DFT results

compound	symmetry	system	method	result
indium	-	slab model of the (100) surface, roughly 8 Å in thickness, outermost In sites occupied by Ag	DFT-PBEsol	work function 4.3 eV
WC-type NbN	P-6m2	(11-20) surface, 8.8 Å film	PET-OMat-S (machine-learned potential)	surface energy 2.7 J/m2